Simulation summary

crystal  symmetry  functional  result
SrLaFeTiO₆  F-43m  r2SCAN+U  electron effective mass mn* (density of states) 6.2 mₑ; effective conduction band density of states (300 K) 3.9e+20 per cm³; energy offset of the next same-spin conduction band 0.01 eV; hole effective mass mp* 1.2 mₑ; valence-band density-of-states effective mass 3.0 mₑ; Nv at 300 K 1.3e+20 per cm³
Ba₂SrPd₄Sn₃  P-4m2  r²SCAN  real permittivity ε′ at 633 nm -4.1; imaginary part of the dielectric function at 633 nm 9.6
PdAu₄  C2/m  r²SCAN  ⟨ε2^inter⟩ (800–2500 nm) 14
Ca3Pd7Zn2  R-3m  r²SCAN  reflectance at a wavelength of 450 nm 54 %; reflectance at a wavelength of 550 nm 57 %; reflectance at a wavelength of 633 nm 62 %; reflectance at a wavelength of 650 nm 63 %